Compound & Symmetry & System & Method & Surface energy per unit area [J/m²] \\
\hline
LaMgAg & No. 189 & (202̄1)-oriented surface & r2SCAN & 0.90 \\
Fe₂Rh₅Si & No. 55 & (100)-oriented surface & r2SCAN & 2.33 \\